| Compound | Symmetry | System | Functional | Remark | Result |
|---|---|---|---|---|---|
| tetragonal iron bismuth oxide FeBiO4 | I4_1md, #109 | neutral Bi vacancy defect (Vac_Bi), 36-site supercell | r²SCAN+rVV10 | doubtful: the cells may be in different spin or electronic states, so their differences needn't come from the stated change | mean density of states in a window of roughly ±0.4 eV centred on E_F 0.149 states/eV per atom; spin polarisation near the Fermi level 2.83 %; net spin magnetisation per cell 20.05 μ_B; maximum local spin moment 3.145 μ_B |
| cubic intermetallic WRhNi4 | F-43m, #216 | - | DFT (PBEsol) | - | mean density of states in a window of roughly ±0.4 eV centred on E_F 1.048 states/eV per atom |
| tetragonal intermetallic Co2NiAl3 | P4/mmm, #123 | neutral N interstitial (N_i), 24-site supercell | DFT (PBEsol) | - | mean density of states in a window of roughly ±0.4 eV centred on E_F 0.464 states/eV per atom |
| orthorhombic intermetallic La3Zn2Sn2 | Immm, #71 | neutral La vacancy defect (Vac_La) (7-fold site), 35-site supercell | N12 | - | mean density of states in a window of roughly ±0.4 eV centred on E_F 0.959 states/eV per atom |
| tetragonal ordered W0.5Mo0.5Pt | P4/mmm, #123 | - | HSE06 hybrid DFT | - | mean density of states in a window of roughly ±0.4 eV centred on E_F 0.541 states/eV per atom |
| tetragonal intermetallic MnCo2Ga4 | P4/mmm, #123 | neutral Mn-on-Co antisite (Mn_Co) (8-fold site), 28-site supercell | DFT (PBEsol) | - | mean density of states in a window of roughly ±0.4 eV centred on E_F 0.611 states/eV per atom; spin polarisation near the Fermi level -3.73 %; net spin magnetisation per cell 0.380 μ_B; maximum local spin moment 2.402 μ_B |
| delafossite PdCoO2 | - | - | AM05 | - | mean density of states in a window of roughly ±0.4 eV centred on E_F 0.418 states/eV per atom |
| trigonal zirconium platinum antimonide Zr6PtSb2 | P31m, #157 | substitutional As impurity at the Sb site (As_Sb), sublattice concentration 1/12 | DFT (PBEsol) | - | mean density of states in a window of roughly ±0.4 eV centred on E_F 0.729 states/eV per atom |
| trigonal titanium platinum sulfide TiPtS4 | P-3m1, #164 | neutral S-on-Pt antisite (S_Pt), 36-site supercell | rVV10 | - | mean density of states in a window of roughly ±0.4 eV centred on E_F 0.295 states/eV per atom |
| rhombohedral yttrium gallium selenide Y2Ga2Se | R-3m, #166 | substitutional I impurity at the Se site (I_Se), sublattice concentration 1/7 | r²SCAN+SOC | - | mean density of states in a window of roughly ±0.4 eV centred on E_F 0.209 states/eV per atom |
| ZrTi3Ge2 | Fmm2 | - | DFT (PBEsol) | doubtful: it relaxed to a cell whose proportions differ from the given one's by over 8% | mean density of states in a window of roughly ±0.4 eV centred on E_F 0.929 states/eV per atom |
| bismuth-I | - | substitutional Nb dopant (Nb_Bi), sublattice concentration 1/32 | DFT (PBEsol) | - | mean density of states in a window of roughly ±0.4 eV centred on E_F 0.477 states/eV per atom |
| tetragonal calcium niobium platinum germanide Ca2NbPt3Ge4 | P-4m2, #115 | - | optB88-vdW | - | mean density of states in a window of roughly ±0.4 eV centred on E_F 0.467 states/eV per atom |
| B2 W0.5Mo0.5 | - | - | r2SCAN meta-GGA | - | mean density of states in a window of roughly ±0.4 eV centred on E_F 0.515 states/eV per atom |
| In4Ga3AlSe8 | P-42m | neutral Al-on-In antisite, 32-atom cell | DFT-LDA | - | mean density of states in a window of roughly ±0.4 eV centred on E_F 0.148 states/eV per atom |
| LaCuIrGe2 | I-4m2 | Co substituting for Ir, 1 in 5 | vdW-DF-C09 | - | mean density of states in a window of roughly ±0.4 eV centred on E_F 0.661 states/eV per atom; spin polarisation near the Fermi level -7.83 %; net spin magnetisation per cell 1.393 μ_B; maximum local spin moment 1.015 μ_B |
| orthorhombic nickel monosilicide | Pmmn, #59 | - | DFT-LDA | - | mean density of states in a window of roughly ±0.4 eV centred on E_F 0.282 states/eV per atom |
| tetragonal titanium iridium boride Ti2Ir6B | P4/mmm, #123 | neutral Ir vacancy defect (Vac_Ir) (13-fold site), 36-site supercell | r²SCAN+SOC | - | mean density of states in a window of roughly ±0.4 eV centred on E_F 0.394 states/eV per atom |
| monoclinic intermetallic Sc4IrCu2In | C2/m, #12 | - | r2SCAN meta-GGA | - | mean density of states in a window of roughly ±0.4 eV centred on E_F 0.587 states/eV per atom |
| monoclinic Ta2W3S5Se5 | Cm, #8 | neutral interstitial W (W_i), 30-site supercell | r²SCAN+D3(BJ) | - | mean density of states in a window of roughly ±0.4 eV centred on E_F 0.246 states/eV per atom |
| Zr4C2SbS | P-6m2 | neutral Zr vacancy (site 2 of 2), 32-atom cell | AM05 | - | mean density of states in a window of roughly ±0.4 eV centred on E_F 0.380 states/eV per atom |
| hexagonal intermetallic Ti5Co3 | P6_3/mcm, #193 | - | BLYP | - | mean density of states in a window of roughly ±0.4 eV centred on E_F 1.210 states/eV per atom |
| cubic intermetallic LaPt4Ag | F-43m, #216 | substitutional Cd impurity at the Ag site (Cd_Ag), sublattice concentration 1/4 | BLYP | - | mean density of states in a window of roughly ±0.4 eV centred on E_F 0.593 states/eV per atom |
| tetragonal ordered CaIn0.5Ga0.5N | P4mm, #99 | substitutional Sn impurity at the Ga site (Sn_Ga), sublattice concentration 1/4 | HSE12s | doubtful | mean density of states in a window of roughly ±0.4 eV centred on E_F 0.081 states/eV per atom |